DFT results

We ran ωB97X-D3(BJ) on the gas-phase silylation Hf(N(CH3)2)3Cp + SiH4 → Hf(N(CH3)2)2(SiH3)Cp + HN(CH3)2 and found that its r_Hf–Si (new bond in product 1) is 2.72 Å, its Hf–Si Mayer bond order in the first product (new bond) is 0.91, its Hirshfeld charge of Hf in the first product is 0.52 e, its length of the new hydrogen–nitrogen bond in the second reaction product is 1.01 Å and its Mayer bond order of the new H-N bond in the second product is 0.98.